First-principles data

* thortveitite-type Sc$_2$Si$_2$O$_7$, In$_{\mathrm{Si}}$ center, 1 out of 8: r²SCAN net μ$_{spin}$ per cell 1 Bohr magnetons, largest local magnetic moment (spin contribution) 0.182 Bohr magnetons
* ordered In$_{0.75}$Ga$_{0.25}$Sb [P-4m2], Ge$_{\mathrm{Ga}}$ center, 1 out of 4: HSE (remark: doubtful) net μ$_{spin}$ per cell 0.500 Bohr magnetons, largest local magnetic moment (spin contribution) 0.070 Bohr magnetons
* HfPtSi [Pnma], Mn$_{\mathrm{Pt}}$ center, 1 out of 8: r2SCAN+rVV10 net μ$_{spin}$ per cell 2.978 Bohr magnetons, largest local magnetic moment (spin contribution) 3.083 Bohr magnetons
* ordered Mg$_2$Si$_{0.25}$Ge$_{0.75}$ [Pm-3m], Ge$_{\mathrm{i}}$ (q = 0) center, 24-atom host supercell: mBJ net μ$_{spin}$ per cell 0.000 Bohr magnetons, largest local magnetic moment (spin contribution) 0.000 Bohr magnetons
* ordered InTe$_{0.5}$Se$_{0.25}$S$_{0.25}$ [R3m], Bi$_{\mathrm{Te}}$ center (site 1 of 2), 1 out of 8: DFT-LDA (remark: doubtful) net μ$_{spin}$ per cell 0.497 Bohr magnetons, largest local magnetic moment (spin contribution) 0.248 Bohr magnetons
* InGaAlP$_3$ [P1], P$_{\mathrm{i}}$ (q = 0) center, 24-atom host supercell: MGGAC (remark: doubtful: the moment doesn't fit the electron count, so bands are partly filled on this k-mesh) net μ$_{spin}$ per cell 0.778 Bohr magnetons, largest local magnetic moment (spin contribution) 0.148 Bohr magnetons
* Mg2Zn4S5Se [Cm], In substituting for Zn (site 2 of 4), 1 in 12: mTASK (remark: doubtful) net μ$_{spin}$ per cell 1 Bohr magnetons
* Rb$_2$NaP [P6$_3$/mmc], Vac$_{\mathrm{Rb}}$ (q = 0) center, 32-atom host supercell: r²SCAN net μ$_{spin}$ per cell 1 Bohr magnetons, largest local magnetic moment (spin contribution) 0.144 Bohr magnetons
* RuCuO$_4$ [Pnc2], Ti$_{\mathrm{Ru}}$ center, 1 out of 4: HISS (remark: doubtful: the cells may be in different spin or electronic states, so their differences needn't come from the stated change) net μ$_{spin}$ per cell 2 Bohr magnetons
* CrSCl [Pmmn], neutral S interstitial, 24-atom cell: r2SCAN+rVV10 net μ$_{spin}$ per cell 24 Bohr magnetons, largest local magnetic moment (spin contribution) 2.875 Bohr magnetons
* Sr$_3$Hf$_3$HO$_8$ [I4/mcm], middle pair: DFT-LDA (remark: doubtful) net μ$_{spin}$ per cell 0.000 Bohr magnetons
* cubic FeZrF$_6$, Vac$_{\mathrm{Zr}}$ (q = 0) center, 32-atom host supercell: HSE12s net μ$_{spin}$ per cell 20 Bohr magnetons, largest local magnetic moment (spin contribution) 4.438 Bohr magnetons